DFT results

the aqueous conversion of [Ga(H2NSO3)(H2O)5]²⁺ (octahedral, singlet, ligand bound by 1 sulfuryl O) to [Ga(H2NSO3)(H2O)5]²⁺ (octahedral, singlet, ligand bound by 1 amide N) (ligand, in any protonation state: sulfamate) was studied in PBE0-D3(BJ)/SMD//B3LYP-D4 with no outer waters (remark: not checked against measurements), where its Gibbs energy change under standard-state conditions at 25 °C equals 3.6 kJ mol⁻¹.